Simulation summary

RuO2 in Pa-3 | DFT-HSE06 | density of states N(E) averaged over approximately EF ± 0.4 eV: 0.287 states/eV per atom
YZn2 in Imma | DFT (LDA) | density of states N(E) averaged over approximately EF ± 0.4 eV: 0.695 states/eV per atom
Ir3Sn2Pb in R32, #155 | HSE12 | density of states N(E) averaged over approximately EF ± 0.4 eV: 0.303 states/eV per atom
Ca9Te2Se in C2/m, #12 | BEEF-vdW | density of states N(E) averaged over approximately EF ± 0.4 eV: 0.803 states/eV per atom
Y6C2NO3 in C2/m, #12, under 2 GPa | r²SCAN+SOC | density of states N(E) averaged over approximately EF ± 0.4 eV: 0.133 states/eV per atom
Ga3In2Bi3Sb2 in C2, #5 | DFT-r2SCAN | density of states N(E) averaged over approximately EF ± 0.4 eV: 0.050 states/eV per atom | frequency of the highest optical mode at Γ in the computed cell: 203.5 cm^-1
Ca2Co4B4ON in Cmmm, #65, +1.2% [100] uniaxial strain | TASK | density of states N(E) averaged over approximately EF ± 0.4 eV: 0.475 states/eV per atom
Fe9AlZn2 in P-3m1, #164 | DFT (LDA) | density of states N(E) averaged over approximately EF ± 0.4 eV: 0.979 states/eV per atom | near-EF spin polarization: -10.81 % | largest atomic spin magnetic moment: 2.264 μ_B